Calculated properties

According to rev-vdW-DF2, the reaction Rh(C2H4)2(acac)* → Rh(C2H4)(acac)* + C2H4* on Rh(111) precovered with 10.2 O per nm² (1.57 nm² cell, acac: acetylacetonate) (remark: this method missed its lab check on clean surfaces' barriers; includes a transfer of charge that depends on the cell, and is probably overstated) has a reaction barrier measured from the adsorbed reactant of 1.06 eV.
According to optB88-vdW//rev-vdW-DF2, the reaction HfHCp(NH)* → HfH(NH)* + (Cp)* on Hf/N-terminated HfN(100) (remark: the same calculation in rev-vdW-DF2 missed its lab check; the saddle has no imaginary mode on a rigid slab; a much lower path may exist; DFT didn't follow the whole path) has a reaction barrier measured from the adsorbed reactant of 1.54 eV.
At the r2SCAN+rVV10//rev-vdW-DF2 level, I transfer from adsorbed SiF2I2 to the Mo/Si-terminated tetragonal MoSi2(110) surface to give SiF2I* and I* (remark: the same calculation in rev-vdW-DF2 missed its lab check) shows a reaction barrier measured from the adsorbed reactant of 0.06 eV and an E_a,app (from the gas-phase reactant) of -2.04 eV.
According to optB88-vdW//rev-vdW-DF2, the bond scission of adsorbed BF2 that gives BF* and F* on iridium (100) (remark: the same calculation in rev-vdW-DF2 missed its lab check) has a reaction barrier measured from the adsorbed reactant of 0.83 eV.
According to RPBE//rev-vdW-DF2, the elementary step CH3OH* → CH3* + OH* over Ru(10-15) at an (EtCp) precoverage of 1.8 per nm² (slab cell with a surface area of 1.69 nm²) (remark: only an estimate, as no saddle converged) has a reaction barrier measured from the adsorbed reactant of 0.64 eV and a reverse activation barrier from the separately adsorbed products of 1.82 eV.
At the RPBE//rev-vdW-DF2 level, the reaction CH2C* → CH2* + C* on Al-terminated D023-ZrAl3(110) shows a reaction barrier measured from the adsorbed reactant of 1.63 eV.
According to RPBE//rev-vdW-DF2, the decomposition of surface-bound N2O to surface-bound NO and N on Mo(110) with 2.9 coadsorbed (CH3)3CN per nm² (slab cell with a surface area of 1.75 nm²) (remark: an adsorbed state may be short-lived; it may split as it lands) has a reaction barrier measured from the adsorbed reactant of 0.02 eV.
At the rev-vdW-DF2 level, Rh(CH2CHCH2)(CO)2(ads) → Rh(CH2CCH2)(CO)2(ads) + H(ads) on RhSi(011) (MnP structure, b < a < c), Si termination, Si precoverage 12.6 nm⁻² (slab cell with a surface area of 1.58 nm²) (remark: this method missed its lab check on clean surfaces' barriers; an adsorbed state may be short-lived; the barrier may be too high, as the path starts above the reactants' lowest state; the search may have missed a lower arrangement of the layer) shows a reaction barrier measured from the adsorbed reactant of 2.00 eV.
According to r2SCAN+rVV10//rev-vdW-DF2, the SiH2I2* → SiH2I* + I* step on Si-terminated CoSi2(111) at a PF3 precoverage of 1.8 nm⁻² (slab cell with a surface area of 1.12 nm²) (remark: the same calculation in rev-vdW-DF2 missed its lab check on clean surfaces' barriers) has a reaction barrier measured from the adsorbed reactant of 0.60 eV, a reverse activation barrier from the separately adsorbed products of 2.02 eV and a coverage-induced shift of the transition-state energy from its clean-surface value, both relative to the gas phase of 0.23 eV.
According to r2SCAN+rVV10//rev-vdW-DF2, the dissociation of adsorbed CH2N to adsorbed CH2 and N on Sc/Si-terminated ScSi(010) (unit cell with c < a < b) (remark: the same calculation in rev-vdW-DF2 missed its lab check) has a reaction barrier measured from the adsorbed reactant of 1.19 eV.
According to r2SCAN+rVV10//rev-vdW-DF2, the reaction TiF4* → TiF3* + F* on Si-terminated C54-TiSi2(111) precovered with 10.3 Cl per nm² (1.36 nm² cell) (remark: the same calculation in rev-vdW-DF2 missed its lab check on clean surfaces' barriers; the surface itself rearranges; the layer rearranges into a lower form than its reference; counts from the reactant's rearranged layer; the top may be too high, as its layer is in a higher form than the reactant's; may include a further rebuilding of the surface; a lower path, on which other bonds change too, may exist; only an estimate, as no saddle converged) has a reaction barrier measured from the adsorbed reactant of 2.53 eV.
According to RPBE//rev-vdW-DF2, dissociation of adsorbed cyclo[CH(SiI3)CHCHCHCH] into adsorbed cyclo[CH(SiI2)CHCHCHCH] and adsorbed I on the Si-terminated ZrSi2(021) slab (axis convention c < a < b) has a reaction barrier measured from the adsorbed reactant of 0.62 eV and an E_a,app (from the gas-phase reactant) of 0.67 eV.
According to r2SCAN+rVV10//rev-vdW-DF2, the elementary step SiH2Cl2(ads) → SiHCl2(ads) + H(ads) on CsCl-structured RuSi(110) terminated by both Ru and Si, at CO precoverage of 6.2 nm⁻² (slab cell with a surface area of 0.97 nm²) (remark: the same calculation in rev-vdW-DF2 missed its lab check on clean surfaces' barriers) has a reaction barrier measured from the adsorbed reactant of 0.62 eV, a reverse activation barrier from the separately adsorbed products of 1.07 eV, an E_a,app (from the gas-phase reactant) of -0.68 eV and a coverage-induced shift of the transition-state energy from its clean-surface value, both relative to the gas phase of 0.83 eV.
At the r2SCAN+rVV10//rev-vdW-DF2 level, the reaction Al(CH3)2(Cp)* → Al(CH3)2* + (Cp)* on Al-terminated RuAl(100) (remark: the same calculation in rev-vdW-DF2 missed its lab check; an adsorbate's ring lies on the surface, and has nearly left its metal) shows a reaction barrier measured from the adsorbed reactant of 0.16 eV.
At the optB88-vdW//rev-vdW-DF2 level, the surface reaction Ni(C2H4)Cl_ads → NiCl_ads + C2H4_ads on NiAl(100), Al termination (remark: the same calculation in rev-vdW-DF2 missed its lab check) shows a reaction barrier measured from the adsorbed reactant of 0.57 eV.
At the RPBE//rev-vdW-DF2 level, the reaction Cu(Me-amd)* → Cu(CH3NC(CH3)NCH2)* + H* on Al-terminated θ-CuAl2(001) precovered with 6.8 CH3 per nm² (1.46 nm² cell, Me-amd: N,N'-dimethylacetamidinate) (remark: the surface itself rearranges; the layer rearranges into a higher form than its reference, and a lower one may exist) shows a reaction barrier measured from the adsorbed reactant of 1.73 eV, an E_a,app (from the gas-phase reactant) of 0.27 eV and a coverage-induced shift of the transition-state energy from its clean-surface value, both relative to the gas phase of 2.38 eV.
At the RPBE//rev-vdW-DF2 level, the reaction CH2NH2* → CHNH2* + H* on Si/Ti-terminated Ti5Si3(0001) (remark: the program warned about an electronic state; the barrier may be too low, as DFT didn't follow the whole path) shows a reaction barrier measured from the adsorbed reactant of 1.10 eV.
According to optB88-vdW//rev-vdW-DF2, the reaction Ti(N(CH3)2)3(Cp)* → Ti(N(CH3)2)3* + (Cp)* on N/Ti-terminated TiN(100) (remark: the same calculation in rev-vdW-DF2 missed its lab check; the saddle is mainly another motion than the bond's breaking) has a reaction barrier measured from the adsorbed reactant of 0.56 eV and an E_a,app (from the gas-phase reactant) of -0.82 eV.
At the rev-vdW-DF2 level, the surface reaction PtF6* → PtF5* + F* over PtSi(011), Si-terminated, axes b < a < c, with a preadsorbed H density of 2.5 per nm² (slab cell with a surface area of 1.58 nm²) (remark: this method missed its lab check on clean surfaces' barriers; it may split as it lands; further bonds break past the saddle) shows a reaction barrier measured from the adsorbed reactant of 0.07 eV.
At the r2SCAN+rVV10//rev-vdW-DF2 level, the reaction CH2CHNH2* → CHCHNH2* + H* on Ni/Si-terminated NiSi(010) (axes b < a < c) (remark: the same calculation in rev-vdW-DF2 missed its lab check) shows a reaction barrier measured from the adsorbed reactant of 1.73 eV and an E_a,app (from the gas-phase reactant) of -1.10 eV.
At the RPBE//rev-vdW-DF2 level, the reaction Al(Me-amd)(C2H5)* → Al(Me-amd)* + C2H5* on Al/Cu-terminated η2-CuAl(001) (axes b < c < a) (Me-amd: N,N'-dimethylacetamidinate) (remark: a much lower path may exist) shows a reaction barrier measured from the adsorbed reactant of 1.04 eV.
At the RPBE//rev-vdW-DF2 level, Ta(HN(CH3)2)(NH)* dissociation to Ta(NH)* + HN(CH3)2* on ε-TaN(10-11) (N-terminated) shows a reaction barrier measured from the adsorbed reactant of 0.84 eV.
At the rev-vdW-DF2 level, the reaction AlF* → Al* + F* on Al-terminated Ni2Al3(10-11) (remark: this method missed its lab check) shows a reaction barrier measured from the adsorbed reactant of 0.62 eV and an E_a,app (from the gas-phase reactant) of -1.41 eV.
According to r2SCAN+rVV10//rev-vdW-DF2, NbCl5* scission to NbCl4* + Cl* on Si-terminated NbSi2 (10-12) precovered by 7.8 Cl nm⁻² (slab cell with a surface area of 1.53 nm²) (remark: the same calculation in rev-vdW-DF2 missed its lab check on clean surfaces' barriers; the surface itself rearranges; the layer has a lower arrangement that the search missed; the saddle has no imaginary mode on a rigid slab; the layer rearranges into a higher form than its reference, and a lower one may exist) has a reaction barrier measured from the adsorbed reactant of 2.51 eV.
According to optB88-vdW//rev-vdW-DF2, the reaction Si3H8* → SiH3SiH2SiH2* + H* on Si-terminated IrSi(011) (axes b < a < c) precovered with 4.4 PF3 per nm² (slab cell with a surface area of 1.57 nm²) (remark: the same calculation in rev-vdW-DF2 missed its lab check on clean surfaces' barriers) has a reaction barrier measured from the adsorbed reactant of 1.10 eV, a reverse activation barrier from the separately adsorbed products of 1.52 eV and an E_a,app (from the gas-phase reactant) of 0.53 eV.
At the RPBE//rev-vdW-DF2 level, the elementary step H2* → 2 H* on the Co/Si-terminated (100) surface of CoSi bearing 8.5 preadsorbed Cl per nm² (slab cell with a surface area of 1.17 nm²) (remark: the surface itself rearranges; the reactant is unbound in this method, so this means little) shows a reaction barrier measured from the adsorbed reactant of 0.19 eV.
At the RPBE//rev-vdW-DF2 level, the reaction SiH3CH3* → SiH2CH3* + H* on Si-terminated TaSi2(10-12) precovered with 7.9 Br per nm² (1.53 nm² cell) (remark: the surface itself rearranges; an adsorbed state may be short-lived; the layer has a lower arrangement that the search missed; the layer rearranges into a higher form than its reference, and a lower one may exist; may include a further rebuilding of the surface; only an estimate, as no saddle converged; the reactant is unbound in this method, so this means little) shows a reaction barrier measured from the adsorbed reactant of 1.97 eV.
According to rev-vdW-DF2, the MoF5* → MoF4* + F* step on Si-terminated Mo3Si(110) at a N(CH3)2 precoverage of 3.0 nm⁻² (slab cell with a surface area of 1.35 nm²) (remark: this method missed its lab check on clean surfaces' barriers; the layer rearranges into a higher form than its reference, and a lower one may exist) has a reaction barrier measured from the adsorbed reactant of 0.25 eV, an E_a,app (from the gas-phase reactant) of -2.28 eV and a coverage-induced shift of the transition-state energy from its clean-surface value, both relative to the gas phase of 0.41 eV.
At the RPBE//rev-vdW-DF2 level, the reaction AlH(CH3)2* → Al(CH3)2* + H* on Al-terminated γ-TiAl(110) precovered with 17.5 F per nm² (1.37 nm² cell) (remark: the surface itself rearranges; an adsorbed state may be short-lived; it may split as it lands; the layer has a lower arrangement that the search missed; the barrier may be too high, as the path starts above the reactants' lowest state; the layer rearranges into a higher form than its reference, and a lower one may exist; the search may have missed a lower arrangement of the layer; may include a further rebuilding of the surface) shows a reaction barrier measured from the adsorbed reactant of 1.63 eV.
At the r2SCAN+rVV10//rev-vdW-DF2 level, the elementary step *Si(CH3)2(OC(CF3)(CHC(CF3)(O))) → *Si(CH3)(OC(CF3)(CHC(CF3)(O))) + *CH3 over Cu(111) (remark: the same calculation in rev-vdW-DF2 missed its lab check) shows a reaction barrier measured from the adsorbed reactant of 1.01 eV.